Calculated properties

- MgPt7 (Fm-3m): r2SCAN density of states within about 0.4 eV of the Fermi level 0.990 states/eV per atom
- orthorhombic CoLa2O4 (Cmce, No. 64): r2SCAN density of states within about 0.4 eV of the Fermi level 0.133 states/eV per atom, spin polarisation near the Fermi level -56.92 %, largest spin moment on one atom 2.474 μB; vs measured: ordered moment 2.9 μB (for Co)
- GaGeIr2Sr2 (P4mm, No. 99): PBEsol density of states within about 0.4 eV of the Fermi level 0.484 states/eV per atom
- NiOTe (P4/nmm, No. 129): HISS (remark: doubtful: it relaxed to a cell whose proportions differ from the given one's by over 8%) density of states within about 0.4 eV of the Fermi level 0.079 states/eV per atom